Simulation summary

We ran SevenNet-l3i5 (machine-learned potential) on a B substitutional on Ga (site 2 of 4) in indium gallium aluminum phosphide InGa₄AlP₆ in Pmm2 (sublattice concentration 1/8) and found that its substitution energy E_sub is 1.07 eV.